Computed values

[DFT (r2SCAN)] Sr₂Sc₇Hf₂In₃C₃O₂ [P4mm]: highest magnetic moment on any atom = 0.06 μB, magnetic polarization J = 0.00 T, modulus of the electron spin polarization P(EF) = 12 %, FM stabilisation energy against the most favourable competing order = 8 meV per magnetic atom
[r2SCAN+rVV10, against HSE06's band edges] potassium sulphide [Amm2], P replacing S: EC − ED = 2.36 eV, defect acceptor level above the valence band edge = 1.81 eV, ionization energy of the deepest defect level, measured from the nearer band edge = 1.42 eV
[DFT (r2SCAN)] CaPrGe₃(010) surface [Cmcm]: specific surface energy = 0.53 J/m²
[DFT (r2SCAN)] Ni₂Zn₁₄Si₁₇P₃₁ [P2] (remark: the magnetic order is undecided): highest magnetic moment on any atom = 0.35 μB, magnetic polarization J = 0.00 T, FM stabilisation energy against the most favourable competing order = -1 meV per magnetic atom
[r2SCAN+U] ZnFe₇Si₄O₁₆ [Pc]: ρ = 4.45 g/cm³, ΔE vs. competing phases = 10 meV/atom
[DFT (r2SCAN)] Hf₃N [R3̄m]: magnetic moment = 0.00 Bohr magnetons per atom
[DFT (r2SCAN)] silver sulfide bromide(201) surface [Cmcm] (remark: perhaps lowered by a distortion): specific surface energy = 0.19 J/m²
[r2SCAN+rVV10] Li₃AlVS₄ [P2₁/m]: formation energy from the elements = -1.32 eV per atom
[DFT (r2SCAN)] Fe₅GeSi₂ [Cmcm]: calculated VBM–CBM gap = 0.00 eV
[a fit to the RPA's screening (on r2SCAN's bands)] Ba₂HoInTe₅ [Cmc2₁]: range-separation parameter μ = 1.16 Å⁻¹
[RPBE] Ba₅Ga₂(211) surface [Ibam]: RPBE molecular adsorption energy of N₂ = -0.93 eV
[derived from HSE06, and from the study of self-trapping (r2SCAN, with the carrier's self-interaction removed), with any spin-orbit correction] Rb₆K₂Na₃InAl₄F₂₄ [Cm]: calculated separation of the self-trapped hole level from the CBM (any SOC correction included in the gap) = 2.03 eV
[DFT (r2SCAN)] Zn₁₉S₁₈ [P3m1]: magnetic moment = 0.00 Bohr magnetons per atom
[r2SCAN+rVV10] KGaSe₂(114) surface [I4̄m2]: specific surface energy = 0.38 J/m²
[DFT (r2SCAN)] PaCu₂Si₂ [I4/mmm]: formation energy from the elements = -0.45 eV per atom
[DFT (r2SCAN)] FeCo11 [P-62m]: shear modulus of elasticity = 50 GPa, modulus of elasticity in tension = 140 GPa